* am-InGaZnO₄, O atom (bonded to 4 In; 2.46 Å from the defect) at an O vacancy (charge 0; the missing O was bonded to 3 In and 1 Zn; nearest metals In at 1.3 Å, In at 2.1 Å, Zn at 2.2 Å, In at 2.9 Å and Ga at 3.0 Å): LAK on r²SCAN geometries (remark: such values missed their lab check; a learned potential made the glass) quadrupole coupling C_Q of ¹⁷O -1.98 MHz